First-principles data

transition-state theory on r2SCAN+rVV10 (no better than guessing on published processes) predicts that the initial uptake of Mo(CO)6 after the inhibitor benzotriazole (100 Pa; a full layer wherever it stays) on bare Mo(110) versus amorphous Si3N4 with 4.3 NH2 and 4.3 NH per nm² (precursor at 10 Pa) (remark: this method missed its lab check on sticking probabilities; first steps on ideal surfaces, not a film's selectivity; one patch of a glass that a learned potential made; the slab has a lower form; this approach missed its lab check on selectivity; uptake on Mo(110) is rough) has a decadic logarithm of the uptake rate ratio r(Mo(110))/r(Si3N4) at 150 °C of 18.2 and a decadic logarithm of the uptake rate ratio r(Mo(110))/r(Si3N4) at 250 °C of 15.5.
scalar-relativistic LDA predicts that a two-atom system of uncharged Na and Ar in free space (zero of energy at infinitely separated atoms, lowest electronic state obtained) (remark: not checked against measurements) has an E_int at R = 2.6 Å of 0.114 eV, an E_int at R = 2.8 Å of 0.045 eV, an E_int at R = 3 Å of 0.009 eV and an E_int at R = 3.25 Å of -0.015 eV.
r2SCAN ΔSCF on HSE06 geometries predicts that a Si atom (bonded to 3 O at 1.61 to 1.63 Å and 1 Se at 2.22 Å; bonded to the added Se; 1.7 Å into the amorphous SiO2 from the interface) at an N dangling bond (backed by two Si) with Se in place of the N (charge 0; 2.1 Å into the amorphous SiO2 from the interface) in a stack of nitrided SiO2 on Si(001) (remark: atoms' shifts narrowly missed their lab check; one small model of the interface; the frozen core made Si's shifts 12% too large in test molecules) has a ΔE_B(Si 2p) relative to the same atom in the defect-free system of -0.02 eV.
r2SCAN meta-GGA gives a nearest-neighbor V_Ga–H_i pair in indium gallium zinc oxide (P2/m) (ordered cation distribution, stable (not metastable) configuration for each charge state) (remark: not checked against measurements) a defect relaxation volume in charge state -2 at E_F = E_VBM of 0.0 Å3, a relaxation volume in charge state -2 with the Fermi level at the conduction band minimum of -6.4 Å3, a gradient of formation energy against tensile biaxial strain, (001) plane, charge -2, p-type limit (E_F at VBM) of -157 meV/% and a formation energy change per unit tensile strain under [100] uniaxial stress, q = -2, E_F at the valence band maximum of -23 meV/%.
rev-vdW-DF2 gives Nb3Cl8 (P-3m1) (remark: open d shells are described poorly without a U) a maximum phonon frequency without LO-TO splitting of 396 cm⁻¹, a ZPE of 0.040 eV/atom and a vibrational entropy S_vib(298 K), per mol f.u. of 312.0 J/(mol K).
ωB97M-V/SMD//B3LYP-D4 predicts that the aqueous cleavage of the Si-Ge bond of SiH2(GeH3)-GeH3 (a cluster model of SiGe) by OH⁻ with N(CH3)4⁺ (3 further explicit waters, etchant at 1 mol/L, its parts already together, associative path) (remark: this method missed its lab check; no saddle was found, so a constrained structure stands in for it) has an electronic energy change from the isolated reactants to transition state 2 (Si-Ge bond dissociation) of -34.6 kJ mol⁻¹.
r2SCAN+rVV10//rev-vdW-DF2 gives the reaction TaF3* → TaF2* + F* on N-terminated ε-TaN(10-11) (remark: this method puts whole depositions too far uphill) a reaction energy with each species adsorbed separately of -0.43 eV.
r2SCAN + Landauer transport gives interstitial F at the Σ3 (111)[1-10] symmetric tilt grain boundary in CsCl-type NiAl (3.52 solute atoms per nm²) (remark: this method missed its lab check on pure metals' clean boundaries; the solute changed the boundary's structure; may not be converged) a Δγ_GB (specific resistance change from the clean GB) of 0.551 fΩ m², a specific resistance of 1.25 fΩ m², a mean electron reflection probability of 57.5 % and a Landauer–Büttiker conductance per unit area of 0.4594 ×10¹⁵ S/m².
optB88-vdW//r2SCAN+rVV10 predicts that the reaction O-H* + Hf(OiPr)4 → O-Hf(OiPr)3* + iPrOH (Hf(OiPr)4 = tetraisopropoxohafnium) at a full inhibitor layer of acetic acid (bound by AcOH + OH* → C2H3O2* + H2O; 3.4 per nm²), less one molecule per cell, on non-crystalline SiO2 with 4.1 surface OH groups per square nanometer (A = 1.45 nm² per cell) (remark: not checked against measurements; one patch of a glass that a learned potential made; the slab has a lower form) has an E(adsorbed products) − E(separated reactants) of -2.13 eV.
HSE06 hybrid DFT predicts that a nearest-neighbor O_i–O_i pair in o-hafnium dioxide (Pca2_1) (lowest formation energy configuration for each q) (remark: not checked against measurements) has a hydrostatic strain-induced shift in formation energy for charge state q = 0 at ΔV/V = -1.5% of 270 meV, a hydrostatic strain-induced shift in formation energy for charge state q = 0 at ΔV/V = +1.5% of -266 meV, a change in defect formation energy at -2% biaxial strain in the (001) plane for charge state 0 of 244 meV, a change in defect formation energy at +2% biaxial strain in the (001) plane for charge state 0 of -216 meV, a formation energy relative to the unstrained crystal at -1% strain under [100] uniaxial stress, defect charge 0 of 67 meV and a formation energy relative to the unstrained crystal at +1% strain under [100] uniaxial stress, defect charge 0 of -65 meV.
ωB97M-V/SMD//B3LYP-D4 with no outer waters gives [SbF5(H2O)](aq) (octahedral, S = 0) a HOMO energy of -13.850 eV, an energy of the lowest unoccupied molecular orbital (which may be diffuse) of -0.895 eV, a solvation energy ΔE_solv in implicit solvent of -103.6 kJ mol⁻¹ and a net dipole moment of 9.45 D.
transition-state theory on r2SCAN+rVV10 gives the reaction HfCp(NMe2)3 → Hf(C5H5)(NMe2)2* + NMe2* (HfCp(NMe2)3 = (cyclopentadienyl)tris(dimethylamido)hafnium) at a full inhibitor layer of hexanethiol (bound by HexSH → C6H13S* + ½ H2; 5.7 per nm²), less one molecule per cell, on pristine Ru(0001) (surface cell area 1.57 nm², p = 10 Pa) (remark: not checked against measurements; a structure isn't fully relaxed; from a constrained structure, not a true saddle; the inhibitors move aside, over an unknown barrier; with estimated vibrations) a log₁₀ of the Arrhenius prefactor for the surface reaction starting from the adsorbed state, in s⁻¹, at 250 °C of 8.4 and a decadic logarithm of the rate coefficient in s⁻¹ for reaction out of the adsorbed state at 250 °C of -41.3.
r2SCAN meta-GGA predicts that an O atom (bonded to 3 Ga; 3.75 Å from the defect) at an O vacancy (charge +2; the missing O was bonded to 3 Ga; nearest metals Ga at 1.9 Å, Ga at 2.1 Å, Ga at 2.3 Å, Ga at 3.0 Å and Ga at 3.1 Å) in a-Ga2O3 (remark: not checked against measurements; a learned potential made the glass; includes a lasting rearrangement of the glass; without the cell's charged background, about 0.2 eV higher per unit of positive charge; with the core hole its sign may differ) has an initial-state contribution to the O 1s binding energy shift from the average over O atoms in the defect-free film of -0.88 eV and an initial-state chemical shift of the O 1s XPS binding energy from the same atom's defect-free value of -0.22 eV.
binary-encounter-Bethe (BEB) theory on Hartree-Fock orbitals with an ωB97M-V threshold gives gaseous SiFBrI2 (name: bromofluorodiiodosilane) (remark: not checked against measurements) a k_ion (Maxwellian electrons, k_BT = 2 eV) of 5.5e-16 m³/s, a k_ion (Maxwellian electrons, k_BT = 3 eV) of 4.5e-15 m³/s, a k_ion (Maxwellian electrons, k_BT = 5 eV) of 2.8e-14 m³/s and a k_ion (Maxwellian electrons, k_BT = 10 eV) of 1.3e-13 m³/s.
r2SCAN meta-GGA gives a (0 0 1) slab of magnesium difluoride (P4_2/mnm) (rutile-type structure, 18.2 Å slab, relaxed in the 1×1 cell, cut between atomic planes 1.52 Å apart, with Mg and F outermost on both sides) (remark: may be a surface state) an E_vac − E_HOMO of 8.14 eV.
r2SCAN + defect scattering theory predicts that a N_i center in copper dialuminide (I4/mcm) (remark: not checked against measurements) has a Δρ_0,avg/c in the dilute limit of 10.5 μΩ cm per at.%, a dilute-limit defect resistivity per at.% for current along a of 11.1 μΩ cm per at.% and a dilute-limit defect resistivity per at.% for current along c of 9.34 μΩ cm per at.%.